Computed values

With PBE+D3(BJ), we obtain for the neutral selenium vacancy (V(Se)) (site 1 of 4) in orthorhombic TaWMo2Se8 in Pmm2 (24-atom cell) a mean radial displacement of the defect's first coordination shell (positive outward) of -0.029 Å and a greatest distance moved by any host atom of 0.043 Å. Calculations on a neutral Te vacancy (site 4 of 5) in Hg3Zn3SeTe5 in P3m1 (36-atom cell) with PBEsol yield a mean radial displacement of the defect's first coordination shell (positive outward) of -0.474 Å and a greatest distance moved by any host atom of 0.776 Å.